Simulation summary

Zinc incorporated on the mercury sublattice (Zn(Hg)) (site 1 of 2) in Be1 Hg6 Te7 (space group R3) (1 out of 12) was studied in PBEsol, where its substitution energy equals -0.45 eV.
Within N12, Cd substituting for In in Mg2InBi (space group Pmmn) (1 in 8) (remark: doubtful: it includes the strain energy of another functional's geometry) is found to have a substitution energy of -0.02 eV.
Within HISS+SOC, a Br4 Cs2 Pb1(100) slab (space group C2/m) (film thickness 6.2 Å) is found to have a theoretical bandgap energy of 3.69 eV.
Cd3 Mg2 Se3 Te2 (space group R3m) was studied in PBEsol, where its V/N equals 29.8 Å³ per atom.
As substituting for S (site 1 of 4) in Tl3Cu3Ta2S8 (space group P1) (1 in 16) was studied in r²SCAN, where its substitution energy equals 2.11 eV.
Within r²SCAN, a neutral Se vacancy (site 2 of 7) in TaW3SSe7 (space group Pm) (24-atom cell) is found to have a DOS within ~0.4 eV of EF of 0.194 states/eV per atom.
Lead incorporated on the tungsten sublattice (Pb(W)) (site 2 of 2) in N7 Nb2 Ti3 W2 (space group P3m1) (doped with 25% lead) was studied in HSE06, where its DOS within ~0.4 eV of EF equals 0.279 states/eV per atom.
Within r2SCAN+D3(BJ), Se substituting for S (4-fold site) in BiSbOS2 (space group Cmme) (1 in 12) is found to have a substitution energy of 0.19 eV.